First-principles data

Within rev-vdW-DF2, the band of the O-H stretch of weakly hydrogen-bonded OH bonded to Si (the higher in wavenumber of 2 such; one mode per cell) at the reacting site before the step O-SiMe3* + AlMe2(OiPr) → O-AlMe(OiPr)* + SiMe4 (earlier: SiMe3(NMe2) binds at O-H and loses NMe2 as HNMe2) on hydroxylated α-cristobalite SiO2(101) (single silanols, 4.9 OH/nm²) (supercell cross-section 1.6 nm²) (remark: not checked against measurements) is found to have an out-of-plane IR intensity per cell of 1.2 km/mol.